Q: What does r2SCAN give for Mg4Pt5Ga (P4/mmm)?
A: The ΔHf is -0.9 eV atom⁻¹.

Q: What does r2SCAN give for 6H-Ir2CaBa3O9 (C2/c, No. 15)?
A: The magnitude of the Ir spin magnetic moment with spin-orbit coupling is 0.29 Bohr magnetons.

Task: estimate the r2SCAN result for Ag4Au4Ga (I4/mmm).
Answer: Fermi-level DOS projected onto Ag 4d orbitals (per eV per Ag atom) 0.049, Fermi-level DOS projected onto Au 5d orbitals (per eV per Au atom) 0.075, Fermi-level DOS projected onto Ga 4s orbitals (per eV per Ga atom) 0.12 and Fermi-level DOS projected onto Ga 4p orbitals (per eV per Ga atom) 0.49

Q: What does r2SCAN give for HfAg2SrF8 (Pmmm, No. 47)?
A: The ΔHf is -3.1 eV atom⁻¹.

Q: What does r2SCAN+U give for NiTi2O5 (Cmcm)?
A: The CBM effective mass is 2.90 m0.

Task: estimate the r2SCAN result for CrNiSb2 (P-3m1).
Answer: magnitude of the Cr spin magnetic moment with spin-orbit coupling 3.46 Bohr magnetons

Q: What does r2SCAN with spin–orbit coupling give for BaNa2Rb2Sb2 (R-3m, No. 166)?
A: The magnitude of the valence-band spin splitting is 0.00 meV, the valence-band spin-splitting constant is 0.00 eV Å, the conduction-band spin splitting is 0.00 meV and the spin-splitting coefficient α for conduction electrons is 0.00 eV Å.

Q: What does HSE06 give for ThCuKSe2S (Cmcm, No. 63)?
A: The calculated minimum vertical gap between the valence and conduction bands is 2.64 eV, the calculated band-gap energy (incl. SOC) is 2.51 eV and the calculated min. direct gap (incl. SOC) is 2.64 eV.

Task: estimate the r2SCAN+rVV10 result for UThY2As4 (P2/m, No. 10).
Answer: nearest-neighbour Y–As distance 2.90 Å, nearest-neighbour U–As distance 2.95 Å and nearest-neighbour Th–As distance 2.97 Å

Task: estimate the r2SCAN+rVV10 result for HgSrTl2Br6 (R3, No. 146).
Answer: CBM effective mass 1.60 m0

Q: What does r2SCAN+U give for MnFeF4 (P21/c)?
A: The electron effective mass along [101] is 0.50 m0, the electron effective mass along [10−1] is 0.55 m0 and the electron effective mass me* along the b direction is 0.55 m0.

Q: What does r2SCAN give for Ba3O2(PO4) (Cm)?
A: The nearest-neighbour P–O distance is 1.54 Å and the nearest-neighbour Ba–O distance is 2.50 Å.

Task: estimate the r2SCAN result for Ti5Ge2As2 (Cmce, No. 64).
Answer: average Ti Bader charge 1.27 e, average Ge Bader charge -1.53 e and average As Bader charge -1.64 e

Task: estimate the r2SCAN+rVV10 result for InBa2Se4 (P2_1/m, No. 11).
Answer: average volume of barium atoms by Bader partitioning 27.2 Å³, average volume of indium atoms by Bader partitioning 19.1 Å³ and average volume of selenium atoms by Bader partitioning 36.0 Å³

Task: estimate the r2SCAN+rVV10 result for C12H16N6Zn (Fddd, No. 70).
Answer: nearest-neighbour N–H distance 1.02 Å, nearest-neighbour C–H distance 1.09 Å, nearest-neighbour C–N distance 1.17 Å, shortest C–C distance 1.40 Å and nearest-neighbour Zn–N distance 1.97 Å

Task: estimate the r2SCAN shifted to the HSE06 gap result for RhLiCs2H6 (P-3m1, No. 164).
Answer: photon energy hν at the 1 per micron onset of direct absorption 4.96 eV, calculated absorption onset relative to the band gap 0.33 eV, photon energy hν at the 10 per micron onset of direct absorption 5.56 eV, optical absorption coefficient for vertical transitions at a wavelength of 589 nm 0.00 per μm and ideal solar cell efficiency for a 0.5 μm thick absorber with direct absorption only 0.0 %

Task: estimate the r2SCAN+rVV10 result for C22H22CoN8O6S2 (P-1, No. 2).
Answer: bulk modulus 14 GPa

Q: What does r2SCAN give for Zn4Ba3Si4 (Immm, No. 71)?
A: The Drude plasma energy ħΩ_p is 2.29 eV, the rms Fermi velocity ⟨v_F²⟩^(1/2) is 4.37 ×10⁵ m/s, the product of electrical resistivity ρ and carrier mean free path λ is 45.3 ×10⁻¹⁶ Ω m², the lowest plasma frequency ωp is 1.19 eV, the maximum Drude plasma frequency is 2.88 eV and the ρλ product along the best axis is 29.6 ×10⁻¹⁶ Ω m².

Q: What does r2SCAN give for In5Y3 (Cmmm, No. 65)?
A: The cell volume per atom is 26 A^3/atom.

Task: estimate the r2SCAN result for SrSeO4 (Cmce, No. 64).
Answer: bulk modulus 59 GPa

Q: What does r2SCAN give for GaIr2LaP (P4/nmm, No. 129)?
A: The DOS(EF) (with SOC) is 0.54 per eV per atom.

Q: What does HSE06 give for Fe2HBr8 (C2/m, No. 12)?
A: The maximum absolute local magnetic moment on Fe (atomic-sphere integration) is 3.81 Bohr magnetons and the maximum absolute local magnetic moment on Br (atomic-sphere integration) is 0.13 Bohr magnetons.

Task: estimate the r2SCAN result for Al13Mn2 (P-1, No. 2).
Answer: average Mn Bader charge -2.25 e and average Al Bader charge 0.35 e

Q: What does r2SCAN+rVV10 give for C12H15ClN4O8 (P-1, No. 2)?
A: The number of electrons in occupied 2p states per C atom is 2.7, the occupied C 2p band center relative to the valence band maximum is -5.21 eV, the number of electrons in occupied 1s states per H atom is 0.7, the occupied H 1s band center relative to the valence band maximum is -5.51 eV, the number of electrons in occupied 2p states per O atom is 4.4 and the occupied O 2p band center relative to the valence band maximum is -3.33 eV.

Q: What does r2SCAN give for NiMn3Nb2 (P6_3/mmc, No. 194)?
A: The max. atomic-sphere spin moment ms is 2.99 Bohr magnetons and the energy difference E_non-AM − EAM between the most stable non-altermagnetic and altermagnetic orders is -40 meV per magnetic atom.

Task: estimate the r2SCAN+U result for CrPdLiO4 (Imma, No. 74).
Answer: max. atomic-sphere spin moment ms 2.39 Bohr magnetons and energy difference E_non-AM − EAM between the most stable non-altermagnetic and altermagnetic orders -9.9 meV per magnetic atom

Q: What does r2SCAN+U give for TlPuBr5 (C2/c)?
A: The nearest-neighbour Pu–Br distance is 2.70 Å and the nearest-neighbour Tl–Br distance is 3.31 Å.

Q: What does r2SCAN+U+rVV10 give for V3TeBr4Cl3 (P1, No. 1)?
A: The average volume of vanadium atoms by Bader partitioning is 10.4 Å³, the average volume of tellurium atoms by Bader partitioning is 36.1 Å³, the average volume of bromine atoms by Bader partitioning is 32.5 Å³ and the average volume of chlorine atoms by Bader partitioning is 28.7 Å³.

Q: What does HSE06 give for AuPd2F8 (C2/m, No. 12)?
A: The calculated minimum vertical gap between the valence and conduction bands is 2.12 eV.

Task: estimate the r2SCAN result for Al2Ag3Sc (P6_3/mmc, No. 194).
Answer: principal component of the electric field gradient at the scandium site -2.31 ×10²¹ V/m², asymmetry parameter η of the Sc EFG tensor 0.00, unsigned quadrupole coupling constant (QCC) of Sc 12.3 MHz, highest nuclear quadrupole resonance frequency of scandium 2.63 MHz, principal component of the electric field gradient at the aluminum site 2.30 ×10²¹ V/m² and asymmetry parameter η of the Al EFG tensor 0.00

Task: estimate the r2SCAN result for CuAg2AsO4 (P1, No. 1).
Answer: CBM effective mass 0.93 m0

Task: estimate the r2SCAN result for IrVTi2 (Ama2, No. 40).
Answer: ΔHf -0.6 eV atom⁻¹